Computed values

elementary step cyclo[C(CH)CHCHCHCHCH]* + O* -> cyclo[C(C)CHCHCHCHCH]* + OH* on the Mo(110) surface
functional: harmonic transition-state theory on optB88-vdW//rev-vdW-DF2
remark: the same calculation in rev-vdW-DF2 missed its lab check on barriers
log10 of the forward rate constant in site⁻¹ s⁻¹ at 200 °C and unit coverages: -0.6
log10 of the forward rate constant in site⁻¹ s⁻¹ at 300 °C and unit coverages: 1.8
log10 of the forward rate constant in site⁻¹ s⁻¹ at 400 °C and unit coverages: 3.5
log10 of the backward rate constant in site⁻¹ s⁻¹ at 300 °C and unit coverages: 9.4

cyclo[C(C)CHCHCHCH]_ads → cyclo[C(C)CCHCHCH]_ads + H_ads at the iridium (211) surface
functional: harmonic transition-state theory on optB88-vdW//rev-vdW-DF2
remark: the same calculation in rev-vdW-DF2 missed its lab check on barriers
log10(kf/s⁻¹) at 200 °C: 4.2
log10(kf/s⁻¹) at 300 °C: 5.8
log10(kf/s⁻¹) at 400 °C: 6.9
log10 of the backward rate constant in site⁻¹ s⁻¹ at 300 °C and unit coverages: 5.0

the reaction PO* → O* + P* on Rh(111)
functional: harmonic transition-state theory on optB88-vdW//rev-vdW-DF2
remark: the same calculation in rev-vdW-DF2 missed its lab check on barriers
log10(kf/s⁻¹) at 200 °C: -1.5
log10(kf/s⁻¹) at 300 °C: 1.0
log10(kf/s⁻¹) at 400 °C: 2.7
log10 of the backward rate constant in site⁻¹ s⁻¹ at 300 °C and unit coverages: 3.2

the reaction cyclo[C(CH2CH3)CH2CH2CH2CH]* → cyclo[C(CH2CH3)CH2CH2CHCH]* + H* on Ru(0001)
functional: harmonic transition-state theory on rev-vdW-DF2
remark: this method missed its lab check on barriers
log10(kf/s⁻¹) at 200 °C: 11.8
log10(kf/s⁻¹) at 300 °C: 12.0
log10(kf/s⁻¹) at 400 °C: 12.2
log10 of the backward rate constant in site⁻¹ s⁻¹ at 300 °C and unit coverages: 7.0
common logarithm of the reaction probability per molecule striking the surface from the gas at 300 °C: 0.0